single Li atom on free-standing monolayer 1H-WS2 with a V_WS3 vacancy complex (one W and three neighbouring S, cut from the upper face)
functional: HSE06+rVV10 on r2SCAN+rVV10 geometries
remark: not checked against measurements; leaving the opening costs more
barrier to pass through the sheet from where it lands (from above): 0.30 eV
barrier to pass through the sheet from where it lands (from below): 0.34 eV

low-density a-InGaZnO4 (ρ = 4.75 g/cm³), O atom (bonded to 1 In and 2 Ga at 1.86 to 2.12 Å), quenched sample no. 1, free of defects
functional: LAK on r2SCAN geometries
remark: such values missed their lab check; a learned potential made the glass
quadrupole coupling C_Q of ¹⁷O: 4.61 MHz

α-Rh2As
functional: PBEsol
remark: not checked against measurements
squared Drude plasma energy: 39.3 eV²

reaction Mo(EtCp)2* → Mo(EtCp)* + (EtCp)* on Mo(110)
functional: r2SCAN+rVV10//rev-vdW-DF2
remark: the same calculation in rev-vdW-DF2 missed its lab check
activation barrier from the adsorbed reactant: 0.55 eV

a-Al2O3 slab with 7.2 surface OH per nm², reaction O-H* + MoO2Cl2 → O-MoO2Cl* + HCl at a full inhibitor layer of CF3C2H4SH (bound by CF3C2H4SH + OH* → C3H4SF3* + H2O; 2.7 per nm²), cell footprint 1.11 nm²
functional: optB88-vdW//r2SCAN+rVV10
remark: not checked against measurements; one patch of a glass that a learned potential made; the slab has a lower form
reaction energy (from the separated reactants to the adsorbed products): -0.19 eV

gamma-indium(II) selenide, H_Se center, 3a site, CN = 3 (In), d_avg = 2.65 Å
functional: r2SCAN+rVV10 with HSE06 band edges
remark: this method missed its lab check on levels
zero phonon line (hole capture at charge -1): 0.67 eV
relaxation energy (hole capture at charge -1): 0.32 eV
mean phonon energy (hole capture at charge -1): 29 meV
classical barrier to nonradiative capture (hole capture at charge -1): 0.09 eV
emission width at 300 K (hole capture at charge -1): 0.32 eV

amorphous In-Ga-Zn oxide (In:Ga:Zn = 2:1:3), Zn atom (bonded to 4 O at 1.94 to 2.00 Å), defect-free, quenched sample 1
functional: LAK on r2SCAN geometries
remark: such values missed their lab check; a learned potential made the glass
quadrupole coupling C_Q of ⁶⁷Zn: 21.4 MHz

Cu (space group Fm-3m), Al-F pair (Al on Cu's site and F on Cu's site), 108-site supercell
functional: PBEsol on rescaled r2SCAN geometries
remark: the same calculation in r2SCAN missed its lab check on indium's pairs in Cu and Ag
binding energy (of the most stable configuration found, positive if they attract): 0.445 eV

Si(100)-(2×1), with one H on each dimer atom, O atom (in C5H6F3O2; bonded to C, and to Si of the surface; accepting an H bond from O) of reacted trifluoroacetylacetone (enol) (turned into C5H6F3O2 (with H from the slab, on Si)), coverage 0.85 per nm²
functional: r2SCAN on r2SCAN+rVV10 geometries
remark: other products may be lower
Bader charge of O (ground state): -1.39 e
Bader charge of O (with the core hole, counting its charge): -0.82 e
adsorbate's gain of Bader electrons with the core hole (which overstates the charge transfer): 0.19

a-SiO2 slab with 4.1 surface OH per nm², reaction O-H* + Hf(MeCp)2Me(OMe) → O-Hf(MeCp)2(OMe)* + CH4 (Hf(MeCp)2Me(OMe) = methoxo(methyl)bis(methylcyclopentadienyl)hafnium), cell footprint 1.45 nm²
functional: r2SCAN+rVV10
remark: this method missed its lab check on barriers; a lower path may exist; one patch of a glass that a learned potential made; the reference surface relaxed to a lower form; the slab has a lower form
activation barrier (from the adsorbed state): 0.81 eV
transition-state energy (relative to the separated reactants): -0.73 eV

a-Si3N4 slab terminated by NH2 (4.3 nm⁻²) and NH (4.3 nm⁻²), reaction [C6H5S]* + MoCl5 → Cl* + [C6H5S]MoCl4 at a full inhibitor layer of benzenethiol (bound by PhSH + NH2* → C6H5S* + NH3; 3.4 per nm²), less one molecule per cell,, lateral cell area 1.16 nm², under 10 Pa of gas
functional: transition-state theory on optB88-vdW//r2SCAN+rVV10
remark: not checked against measurements; from a constrained structure, not a true saddle; its edge-sharing tetrahedra may be unusually reactive; one patch of a glass that a learned potential made; the slab has a lower form; with estimated vibrations
log10 of the rate constant of the reaction from the adsorbed state in s⁻¹ (400 °C): -3.2

a-HfO2 slab with 6.7 surface OH per nm², H2 adsorbed on a full inhibitor layer of acetic acid (bound by AcOH + OH* → C2H3O2* + H2O; 6.7 per nm²), cell footprint 1.19 nm²
functional: r2SCAN+rVV10
remark: one patch of a glass that a learned potential made
change in the cell's dipole moment on adsorption (positive if its positive end points outward): -0.01 e Å
zero-point correction to the adsorption energy: 0.05 eV
harmonic entropy of adsorption (250 °C, 1 bar): -68 J/(mol K)

isolated neutral Ar–Rb diatomic system, lowest electronic state identified
functional: scalar-relativistic r2SCAN
energy of the next electron configuration found above the lowest (1.3 Å apart): 0.53 eV

amorphous In2O3, In atom (bonded to 6 O; to 5 O without the defect; 3.78 Å from the defect) at interstitial H (charge -1; as H on metal; nearest metals In at 1.9 Å, In at 2.0 Å, In at 2.8 Å, In at 2.8 Å and In at 3.1 Å)
functional: r²SCAN
remark: such values missed their lab check, which had only other elements; a learned potential made the glass; usually not the lowest form at this charge; includes a lasting rearrangement of the glass
quadrupole coupling C_Q of ¹¹⁵In: 129 MHz
field-gradient asymmetry η: 0.49

PtPb4 (space group P4/nbm), structure optimized with r2SCAN
functional: r2SCAN + spin-orbit coupling + Boltzmann transport with a constant mean free path
remark: the same calculation in r2SCAN missed its lab check; the mean Hall coefficient's sign depends on the scattering that is assumed
ordinary weak-field Hall coefficient at 295 K (negative if electron-like) (field along a): -4.86 ×10⁻¹⁰ m³/C
ordinary weak-field Hall coefficient at 295 K (negative if electron-like) (field along c): -3.66 ×10⁻¹⁰ m³/C
ordinary weak-field Hall coefficient at 295 K (negative if electron-like) (averaged over directions): -4.46 ×10⁻¹⁰ m³/C

zinc-blende carborundum, Ni_C center, charge state +2, off-site Ni (interstitial–vacancy-like), free-carrier scattering neglected, defect concentration 1×10²⁰ cm⁻³
functional: PBEsol (partly with r2SCAN force constants) + T-matrix and Boltzmann transport
remark: the same calculation in r2SCAN missed its lab check on dopants that give free carriers; the defect's scattering is probably a little low; may not be converged in the phonon mesh; from a small supercell, whose images affect the defect strongly
lattice thermal conductivity at 300 K (free paths limited by boundaries to 20 nm): 26.0 W/(m K)
lattice thermal conductivity at 300 K (free paths limited by boundaries to 100 nm): 48.9 W/(m K)
lattice thermal conductivity at 300 K (free paths limited by boundaries to 1000 nm): 72.1 W/(m K)

free-standing brookite TiO2 nanosheet with (001) faces and 6 cation layers, Miller indices referred to a 9.2 × 5.4 × 5.1 Å cell, clean surface
functional: PBEsol on r2SCAN+rVV10 geometries
remark: not checked against measurements; these methods wrongly put other TiO2 phases below rutile
energy relative to the bulk rutile (P42/mnm) phase: 226.2 meV per cation
energy of the crystal that it was cut from relative to the bulk rutile (P42/mnm) phase: -41.9 meV per cation

SiHN(C(CH3)(NCH3))(CH3)* → Me-amd* + SiH* on the Si-terminated CoSi2(111) surface, Me-amd: N,N'-dimethylacetamidinate
functional: RPBE//rev-vdW-DF2
remark: not checked against measurements
reaction energy (each species adsorbed separately): -0.13 eV

Zn substituting for one Ni atom at a depth of 1.6 Å in Ni/Si-terminated NiSi(010), indices refer to a cell with b < a < c
functional: r2SCAN+rVV10 on rescaled rev-vdW-DF2 geometries
remark: the same calculation in rev-vdW-DF2 missed its lab check on pure metals; metastable, as a structure with a displaced host atom lies lower
substitution energy (Zn taken from solid Zn, Ni returned to ferromagnetic solid Ni): 1.88 eV
segregation energy (from the like site 5.0 Å deep, negative if this site is favored): -0.25 eV

non-polar orthorhombic (Pbcn) HfO2 with Ce on 6.25% of the cation sites, with the dopants filling adjacent cation planes in turn, normal to the polar phase's b axis, relaxed lattice, Hf30Ce2O64 simulation cell
functional: r2SCAN+rVV10
shortest edge of the pseudocubic cell: 4.944 Å
middle edge of the pseudocubic cell: 5.217 Å
longest edge of the pseudocubic cell: 5.702 Å

gaseous Al(SH)2⁺, singlet, cation of: bis(sulfanyl)aluminium
functional: ωB97X-D3(BJ)
Al-S distance (center to ligand): 2.101 Å
S-Al-S angle: 178 degrees

lone Pd atom on free-standing graphene with a divacancy edge-decorated by one H per rim atom (4 rim atoms)
functional: rev-vdW-DF2 on r2SCAN+rVV10 geometries
remark: the same calculation in r2SCAN+rVV10 missed its lab check
binding energy (at its deepest site, against the free atom, positive if bound): 1.62 eV
energy relative to the free atom (at the transition state for passing through): -0.46 eV
energy relative to an adatom on the pristine sheet (at its deepest site): -0.31 eV
energy relative to an adatom on the pristine sheet (at the transition state for passing through): 0.84 eV

tetragonal SnO2 (P42/mnm) with 4.17% of the Sn atoms replaced by Mo (1.1×10²¹ cm⁻³), host at its undoped r2SCAN lattice constants, with an ordered array of neutral impurities
functional: r²SCAN
remark: the same calculation in HSE06 missed its lab check; dopant states pin the Fermi level, so the carrier count is an estimate
change from spin-orbit coupling in the optical effective mass (undoped host with as many electrons in rigid bands): 0.0 %

zinc monoxide (space group P63mc), Na substituting for Zn at an IDB*-type inversion domain boundary on (10-10), charge state -1
functional: r²SCAN
remark: not checked against measurements
segregation energy (on the site nearest the fault plane, negative if bound): -0.096 eV

Mo substituting for Cu at the (101)[010] symmetric tilt grain boundary in θ-CuAl2, segregant areal density 4.34 nm^-2
functional: PBEsol + Landauer transport
remark: the same calculation in r2SCAN missed its lab check on pure metals' clean boundaries; a lower structure of the clean boundary exists; the solute changed the boundary's structure; may not be converged
specific resistance added to the clean boundary's: 1.91 fΩ m²
specific resistance: 2.55 fΩ m²
mean electron reflection probability: 72.0 %
Landauer conductance per area: 0.2829 ×10¹⁵ S/m²

β-Ga2O3 (space group C2/m), F on O's site next to N on O's site, charge +1, spin 1/2, on the O site with 3 Ga at a mean 1.91 Å and the O site with 3 Ga at a mean 1.87 Å, about C1 symmetry, nucleus: O with 3 Ga at 1.84 to 1.97 Å, 2.69 Å from the atom with the most spin
functional: PBEsol on HSE06 geometries
isotropic ¹⁷O hyperfine coupling a: -17.4 MHz
axial ¹⁷O hyperfine coupling b (A∥ = a + 2b): -13.5 MHz
quadrupole coupling eQVzz/h of ¹⁷O: 4.86 MHz
net spin on the atom (in its Voronoi cell): 0.083 electrons

dissociation of adsorbed CH3CH(CH)NC(CH3)NCH(CH3)CH3 into adsorbed CH3CH(CH)NC(CH3)NCH(CH2)CH3 and H on Co(0001)
functional: harmonic transition-state theory on optB88-vdW//rev-vdW-DF2
remark: the same calculation in rev-vdW-DF2 missed its lab check on barriers
log10 of the forward rate constant in s⁻¹ (200 °C): 5.6
log10 of the forward rate constant in s⁻¹ (300 °C): 6.9
log10 of the forward rate constant in s⁻¹ (400 °C): 7.8
log10 of the backward rate constant in s⁻¹ (300 °C, per site at unit coverages): 7.4

gaseous C3F6⁻, doublet, anion of: hexafluoropropene
functional: ωB97X-D3(BJ)
shortest C-F bond length: 1.351 Å
longest C-F bond length: 1.406 Å
shortest C-C bond length: 1.444 Å
longest C-C bond length: 1.474 Å

cyclo[C(CH2CH3)(O)CHCHCHCHCH]_ad + O_ad → cyclo[C(CH2CH3)(O)CHCCHCHCH]_ad + OH_ad on the (0001) surface of Ru
functional: harmonic transition-state theory on rev-vdW-DF2
remark: this method missed its lab check on barriers
log10 of the forward rate constant in s⁻¹ (200 °C, per site at unit coverages): -3.6
log10 of the forward rate constant in s⁻¹ (300 °C, per site at unit coverages): -0.7
log10 of the forward rate constant in s⁻¹ (400 °C, per site at unit coverages): 1.4
log10 of the backward rate constant in s⁻¹ (300 °C, per site at unit coverages): 7.3

gaseous TaMe3⁻, doublet, anion of: trimethyltantalum
functional: B2GP-PLYP-D3(BJ)//ωB97X-D3(BJ)
remark: a ground state's spin is unsure; spin-contaminated
electronic energy of the quartet relative to the doublet: 0.10 eV

a-In–Ga–Zn–O with cation ratio In:Ga:Zn = 5:1:6, O atom (bonded to 4 In; to 3 In and 1 Zn without the defect; 3.39 Å from the defect) at an O vacancy holding one H (charge -1; as H on metal; the missing O was bonded to 2 In and 2 Zn; nearest metals In at 1.6 Å, In at 1.9 Å, In at 2.5 Å, Zn at 2.5 Å and Zn at 2.8 Å)
functional: r²SCAN
remark: not checked against measurements; a learned potential made the glass; it may ionize in a larger cell; metals trap two of the electrons, and in HSE06 such forms are almost never as stable as charge +1; includes a lasting rearrangement of the glass; without the cell's charged background, about 0.2 eV higher per unit of positive charge; with the core hole its sign may differ
initial-state O 1s binding-energy shift (relative to its element's mean in the defect-free film): -0.28 eV
initial-state O 1s binding-energy shift (relative to the same atom without the defect): -0.28 eV

O at the coherent Rh(111)/Ru(0001) interface, substituting for Rh on the interface plane, one solute atom per 0.75 nm², matched at 1:1 surface cells, rotated by 0°, Ru strained by -0.6% and -0.6%
functional: r²SCAN
remark: not checked against measurements; an idealized interface, with no sites tried inside the Ru; the solute relaxes over 1 Å off that site
segregation energy from an interstitial site in bulk Rh (negative if bound): -0.18 eV